DFT results

rev-vdW-DF2+U run on MnBaSb₂ (I-4m2, no. 119), at 8 GPa finished: magnetization M = 0.00 μB/atom
PBE run on bismuth ferrite (R3c, no. 161), -0.5% biaxial strain in the (0001) plane (remark: not the ground state) finished: magnetization M = 0.80 μB/atom; vs measured: BiFeO3 (perovskite): saturation moment per atom 0.01 μB (in a saturating field, 5 K, weak ferromagnetism of canted antiferromagnet, epitaxial film, SQUID magnetometry)